r2SCAN meta-GGA predicts that tin zirconium titanium oxide (SnZrTi2O8) (space group P422) has a median optical transition energy of 6.872 eV. r2SCAN meta-GGA predicts that Sc4CoNi3Ga8 (space group Cm) has a density of 6.601 g/cm3, an average nearest-neighbor distance of 2.486 Å, a lattice parameter a of 8.002 Å, a lattice constant b of 12.88 Å, a c-axis lattice parameter of 5.149 Å and a conventional-cell β of 112.8 deg. MS-B86bl predicts that Ni4PdAl3 intermetallic (space group P4/mmm) (remark: doubtful: it includes the strain energy of another functional's geometry) has an enthalpy of formation of -0.60 eV atom⁻¹. PET-OMat-S+D3(BJ) (machine-learned potential) gives Ba2Li4Sn2SeS5Te2 (space group Cm) a lowest Γ-point phonon frequency excluding acoustic modes (imaginary reported as negative) of 38.81 1/cm. r²SCAN-L predicts that Sc10Sb3P5Te2 (space group Amm2) (remark: doubtful: it includes the strain energy of another functional's geometry) has an enthalpy of formation of -1.32 eV atom⁻¹. r²SCAN+D3(BJ) predicts that TiPt2S2Se4 (space group Cm) ([100]–[010] shear strain: +4.5%) has a computed minimum direct band gap of 0.670 eV. DFT (PBEsol) gives Sc2Mn4SiGeC2 (space group Amm2) a mean atomic volume of 12.5 Å³ per atom. r²SCAN+rVV10 gives ZrSSe (space group Pmn21) a mean atomic volume of 24.7 Å³ per atom. rigid-ion Morse (force field) gives ZrTiGe2O8 (space group I-4) (-1.2% biaxial strain in the (001) plane) a mean atomic volume of 10.6 Å³ per atom. HSE06 hybrid DFT gives Be2Si2SbAs3 (space group C2) a density of 4.345 g/cm3, an average nearest-neighbor distance of 2.301 Å, a lattice parameter a of 12.12 Å, a lattice constant b of 5.441 Å, a c-axis lattice parameter of 5.445 Å and a conventional-cell β of 116.4 deg. DFT (PBEsol) predicts that tetragonal CaTiO3 (-0.75% [110] uniaxial strain) (remark: without LO-TO splitting) has a highest Γ-point phonon frequency of 831 1/cm. MACE-MPA-0 (machine-learned potential) gives LuNi4Ga2Al (space group R-3m) a mean atomic volume of 13.9 Å³ per atom.